Computed values

crystal & symmetry & case & method & remark & net μ$_{spin}$ per cell [μ_B] & maximum spin magnetic moment on a single atom [μ_B] \\
\hline
monoclinic Cl$_3$KMn & P2$_1$/m, No. 11 & neutral K vacancy (VK), cell size N$_{atoms}$ = 30 & GGA-PBEsol & not the ground state & 29 & 4.180 \\
orthorhombic SeV & Cmcm, No. 63 & Mo substituting for vanadium ($\mathrm{Mo_{V}}$), 1 out of 16 & mBJ & - & 1 & 2.433 \\